{"formula": "Ag1 Al2 Cu1 O4", "sg": "R-3m", "case": "(1+1) SL", "xc": "MACE-MPA-0 (machine-learned potential)", "shear modulus (Hill average) [GPa]": 71.93, "Young's modulus (Hill average) [GPa]": 188.2, "elastic constant C11 [GPa]": 278.8, "elastic constant C12 [GPa]": 87.65, "elastic constant C13 [GPa]": 77.00, "elastic constant C33 [GPa]": 459.2}
{"formula": "Ga4TeSeS2", "sg": "P3m1", "case": "1 + 1 superlattice", "xc": "PET-OMat-S+D3(BJ) (machine-learned potential)", "shear modulus (Hill average) [GPa]": 17.26, "Young's modulus (Hill average) [GPa]": 43.58, "highest zone-centre vibration of the computed cell [cm⁻¹]": 316.8, "Poisson's ratio (Hill average)": 0.262}
{"formula": "CoNi3Al2", "sg": "Cm", "xc": "EAM (force field)", "remark": "doubtful: it relaxed to a cell whose proportions differ from the given one's by over 8%", "shear modulus (Hill average) [GPa]": 35.10, "Young's modulus (Hill average) [GPa]": 92.31, "Poisson's ratio (Hill average)": 0.315, "longitudinal speed of sound in a polycrystal [km/s]": 4.522, "transverse speed of sound in a polycrystal [km/s]": 2.350, "elastic Debye temperature [K]": 336.6}
{"formula": "Co2Cu2NiAg", "sg": "Cm", "case": "2 + 2 superlattice", "xc": "EAM (force field)", "shear modulus (Hill average) [GPa]": 38.53, "Young's modulus (Hill average) [GPa]": 104.9, "Poisson's ratio (Hill average)": 0.362, "longitudinal speed of sound in a polycrystal [km/s]": 4.431, "transverse speed of sound in a polycrystal [km/s]": 2.062, "elastic Debye temperature [K]": 297.3}
{"formula": "LiPdCu6", "sg": "P4/mmm", "case": "1 + 1 superlattice", "xc": "MACE-MPA-0 (machine-learned potential)", "shear modulus (Hill average) [GPa]": 45.42, "Young's modulus (Hill average) [GPa]": 120.3, "Poisson's ratio (Hill average)": 0.325, "longitudinal speed of sound in a polycrystal [km/s]": 4.633, "transverse speed of sound in a polycrystal [km/s]": 2.361, "elastic Debye temperature [K]": 338.5}
{"formula": "Cu2 Ti1", "sg": "P6/mmm", "xc": "EAM (force field)", "shear modulus (Hill average) [GPa]": 43.30, "Young's modulus (Hill average) [GPa]": 114.0, "elastic constant C11 [GPa]": 190.5, "elastic constant C12 [GPa]": 78.84, "elastic constant C13 [GPa]": 47.98, "elastic constant C33 [GPa]": 200.5}
{"formula": "FeCoNiPt", "sg": "Pmm2", "case": "1 + 1 superlattice", "xc": "EAM (force field)", "shear modulus (Hill average) [GPa]": 51.82, "Young's modulus (Hill average) [GPa]": 142.2, "highest zone-centre vibration of the computed cell [cm⁻¹]": 277.6, "Poisson's ratio (Hill average)": 0.372, "longitudinal speed of sound in a polycrystal [km/s]": 4.417, "transverse speed of sound in a polycrystal [km/s]": 1.993}
{"formula": "Co1 Ir4 Ni1 Si4", "sg": "P-3m1", "case": "(1+1) SL", "xc": "MACE-MPA-0 (machine-learned potential)", "shear modulus (Hill average) [GPa]": 80.58, "Young's modulus (Hill average) [GPa]": 213.9, "elastic constant C11 [GPa]": 311.9, "elastic constant C12 [GPa]": 165.2, "elastic constant C13 [GPa]": 133.6, "elastic constant C33 [GPa]": 369.0}
{"formula": "Gd1 Ge1 Si1 Zn2", "sg": "P4/mmm", "case": "(1+1) SL", "xc": "MACE-MPA-0 (machine-learned potential)", "shear modulus (Hill average) [GPa]": 29.68, "Young's modulus (Hill average) [GPa]": 78.97, "Poisson's ratio (Hill average)": 0.330, "longitudinal speed of sound in a polycrystal [km/s]": 4.079, "transverse speed of sound in a polycrystal [km/s]": 2.054, "elastic Debye temperature [K]": 260.0}
{"formula": "SrLiIn2Sn", "sg": "I4mm", "xc": "PET-OMat-S (machine-learned potential)", "shear modulus (Hill average) [GPa]": 17.72, "Young's modulus (Hill average) [GPa]": 44.31, "elastic constant C11 [GPa]": 47.75, "elastic constant C12 [GPa]": 20.80, "elastic constant C13 [GPa]": 18.85, "elastic constant C33 [GPa]": 53.49}
{"formula": "Mg2C", "sg": "Fm-3m", "xc": "r²SCAN", "shear modulus (Hill average) [GPa]": 88.39, "Young's modulus (Hill average) [GPa]": 204.1, "elastic constant C11 [GPa]": 299.8, "elastic constant C12 [GPa]": -2.28, "elastic constant C44 [GPa]": 60.80, "Poisson's ratio (Hill average)": 0.154}
{"formula": "ordered Hf0.5Ti0.5Ag", "sg": "Pmm2", "case": "(3+3) SL", "xc": "MACE-MPA-0 (machine-learned potential)", "shear modulus (Hill average) [GPa]": 46.70, "Young's modulus (Hill average) [GPa]": 124.1, "Poisson's ratio (Hill average)": 0.329, "longitudinal speed of sound in a polycrystal [km/s]": 4.284, "transverse speed of sound in a polycrystal [km/s]": 2.164, "elastic Debye temperature [K]": 273.6}
{"formula": "TaZrInGa", "sg": "P4mm", "xc": "PET-OMAD-S (machine-learned potential)", "shear modulus (Hill average) [GPa]": 36.39, "Young's modulus (Hill average) [GPa]": 99.56, "elastic constant C11 [GPa]": 213.4, "elastic constant C12 [GPa]": 68.18, "elastic constant C13 [GPa]": 96.73, "elastic constant C33 [GPa]": 179.6}
{"formula": "ordered Pd2Al1.5Ga1.5", "sg": "P2/m", "case": "(1+1) SL", "xc": "PET-OMat-S (machine-learned potential)", "shear modulus (Hill average) [GPa]": 46.13, "Young's modulus (Hill average) [GPa]": 121.8, "Poisson's ratio (Hill average)": 0.321, "longitudinal speed of sound in a polycrystal [km/s]": 4.935, "transverse speed of sound in a polycrystal [km/s]": 2.535, "elastic Debye temperature [K]": 331.6}
{"formula": "Co1 Hf2 Sb1", "sg": "P2_1/m", "xc": "PET-OMat-S (machine-learned potential)", "shear modulus (Hill average) [GPa]": 57.47, "Young's modulus (Hill average) [GPa]": 148.2, "highest zone-centre vibration of the computed cell [cm⁻¹]": 205.6, "Poisson's ratio (Hill average)": 0.289, "longitudinal speed of sound in a polycrystal [km/s]": 4.112, "transverse speed of sound in a polycrystal [km/s]": 2.241}
{"formula": "O1 Sr1", "sg": "P6_3/mmc", "xc": "HSE", "shear modulus (Hill average) [GPa]": 48.08, "Young's modulus (Hill average) [GPa]": 122.3, "elastic constant C11 [GPa]": 157.0, "elastic constant C12 [GPa]": 67.28, "elastic constant C13 [GPa]": 29.42, "elastic constant C33 [GPa]": 239.4, "measured": "O1 Sr1 (Fm-3m): shear modulus 58.7 GPa (300 K, Hill average of single-crystal elastic constants), Young's modulus 142.3 GPa (300 K, Hill average of single-crystal elastic constants)"}